Computed values

Formula & Case & Functional & Remark & Result \\
\hline
clean α-Al₂O₃(0001) & etch step *OH + *OH → *O + H2O(g) (H2O forming from OH and a neighbouring OH; once the site has reacted with 2 HF), 1.37 nm² supercell & ωB97M-V//r2SCAN+rVV10 & not checked against measurements; the initial surface may have a lower form & reaction energy to the separated products 2.91 eV; ΔE to the adsorbed final state, prior to desorption 1.55 eV \\
hydrogen-covered Si(001)-(2×1) surface, apart from the reaction site, with one germanium atom directly underneath that site & reaction Cl* + H* → HCl(g) (recombinative desorption) at neighbouring atoms of two dimers in one row (Si-Cl and Si-H), 2.36 nm² supercell & rev-vdW-DF2//r2SCAN+rVV10 & not checked against measurements & reaction energy to the separated products 3.11 eV; energy change of reaction up to the adsorbed products 2.85 eV; E_des of the gaseous product 0.25 eV \\
the reaction W(CH2)* → W* + CH2* on Si-terminated tetragonal WSi2(112) & - & rev-vdW-DF2 & this method puts whole depositions too far uphill; the surface itself rearranges & reaction energy with each species adsorbed separately 0.44 eV \\
formation of TiBr₃* and CH₄* from Ti(CH₃)Br₃* and H* on Al-terminated γ-TiAl(110) & - & r2SCAN+rVV10//rev-vdW-DF2 & this method puts whole depositions too far uphill; the energy of spin polarization is rev-vdW-DF2's; the slab's lower magnetic state isn't used & reaction energy with each species adsorbed separately 0.32 eV \\
clean TiN(100) & reaction RuO4 → RuO3* + O* at a full inhibitor layer of acetylacetone (enol) (bound by Hacac → C5H7O2* + ½ H2; 3.4 per nm²), less one molecule per cell,, surface cell area 1.78 nm² & r2SCAN+rVV10 & not checked against measurements; its electronic state is in doubt; other bonds change too & ΔE, separated reactants → adsorbed products -7.46 eV \\
4H-SiC (112̄0) surface with the remaining sites H-covered & reaction CH3* → CH2* + H* (decomposition of an adsorbed fragment; the group's H moves to a surface C atom that is bonded to its site) at two bonded surface atoms (Si-CH3 and bare C), 1.07 nm² supercell & ωB97M-V//r2SCAN+rVV10 & not checked against measurements & energy of reaction -0.03 eV \\
ring-opening reaction of cyclo[C(CHC)CHCHCHCH]* to adsorbed CHCHC(CHC)CHCH over Ni(111) & - & rev-vdW-DF2 & not checked against measurements & reaction energy with each species adsorbed separately 0.70 eV \\
reaction Ru(CH3)Cp(CO)2* + O* → Ru(cyclo[CCHCHCHCH])(CH3)(CO)2* + OH* on Ru(0001) & - & RPBE//rev-vdW-DF2 & this method puts whole depositions too far uphill & reaction energy with each species adsorbed separately -0.45 eV \\
CH₃CH₂CH* -> CH₃CH₂C* + H* on PtSi(011) with Si termination, in the b < a < c setting & - & r2SCAN+rVV10//rev-vdW-DF2 & not checked against measurements; the surface itself rearranges & reaction energy with each species adsorbed separately 0.22 eV \\
the reaction CH3NC(CH3)NCH2* → CH3CNCH2* + CH3N* on Ni/Si-terminated NiSi(111) & - & optB88-vdW//rev-vdW-DF2 & not checked against measurements & reaction energy with each species adsorbed separately -0.26 eV \\
W (110), bare & reaction HfCl4 → HfCl3* + Cl* at a full inhibitor layer of 2,2,6,6-tetramethyl-3,5-heptanedione (enol) (bound by Hthd → C11H19O2* + ½ H2; 1.3 per nm²), surface cell area 1.48 nm² & rev-vdW-DF2//r2SCAN+rVV10 & not checked against measurements & ΔE, separated reactants → adsorbed products -1.12 eV \\
C54-TiSi₂(111), Si-terminated: cyclo[CH₂CH₂CH₂CH₂CH₂CH₂]* → cyclo[CH₂CH₂CH₂CH₂CH₂CH]* + H* & - & r2SCAN+rVV10//rev-vdW-DF2 & not checked against measurements & reaction energy with each species adsorbed separately 0.03 eV \\